{"formula": "Au₂AgAsS₄", "sg": "I-42m", "xc": "r2SCAN", "total magnetic moment per atom [Bohr magnetons per atom]": 0.00}